Simulation summary

With r2SCAN+rVV10, we obtain for Ba4SeS3 (P2/m) an electron density of states mass of 1.1 m_e, an effective density of conduction states at 300 K of 2.8e+19 per cm³, a distance to the next conduction band of 0.01 eV, a hole mass of 0.57 m_e, a hole density of states mass of 0.82 m_e and an effective density of valence states at 300 K of 1.9e+19 per cm³.
With r2SCAN+rVV10, we obtain for SbClF3 (Pm) a volume of 18.6 Å³ per atom.
With r2SCAN, we obtain for Hf5Ru6Al (Immm) an absorption of a small sphere in water (400 to 700 nm) of 9.5 μm²/μm³ and an absorption of a small sphere in water (700 to 1350 nm) of 3.6 μm²/μm³.
Calculations on RbCuUTe3 (rubidium copper uranium telluride) (Cmcm, no. 63) with r2SCAN+rVV10 yield a volume of 32.9 Å³ per atom.